Calculated properties

Pca2_1 ZrO2:Ce (6.25% of cation sites) with the dopants placed in successive adjacent cation planes perpendicular to the polar phase's c axis, relaxed lattice, Zr30Ce2O64 simulation cell by LDA -> mean static dielectric constant at fixed strain 26.3, static dielectric constant for E ∥ a (long axis), clamped cell 22.3, static dielectric constant along b at fixed strain 27.8, static dielectric constant parallel to the polarization axis c at constant strain 28.8
InAs:Mg (F-43m, [Mg] = 1.1×10²¹ cm⁻³, 6.25% of the In sublattice), neutral dopants in a periodic supercell, lattice constants fixed at the undoped r2SCAN+rVV10 values, without SOC by HSE06 on r²SCAN geometries (remark: this method missed its lab check) -> shift of the absorption edge to higher energy 0.705 eV, optical m* for p-type carriers 0.498 m0, bare free-carrier plasmon energy 1.75 eV
gas-phase dissociation BCl2(OMe)⁻ → BCl(OMe)⁻ + Cl by ωB97M-V//ωB97X-D3(BJ) (remark: not checked against measurements; the ion is at best metastable) -> dissociation energy at 0 K 3.83 eV
Hf2Si2O5N2 in non-crystalline form, reaction Si-N + NH3 → Si-NH2 + H-N of one molecule with one Si-N bond, one typical site, r(Si–N) = 1.72 Å, CN of attacked Si = 2 O + 2 N, CN of leaving N = 3 Si, θ(Si–N–Si) = 109°, 128° from the reacting bond by rev-vdW-DF2 on r²SCAN+rVV10 geometries (remark: barely checked against measurements; a learned potential made the glass; other bonds change too; probably about 0.2 eV too low, to judge by coupled cluster on molecules; the search is unsure in glasses with a metal; the attacked bond doesn't fully break) -> transition-state energy relative to the gas-phase molecule and pristine glass 2.16 eV, activation energy Ea from the lowest-energy pre-reaction state at the bond 1.80 eV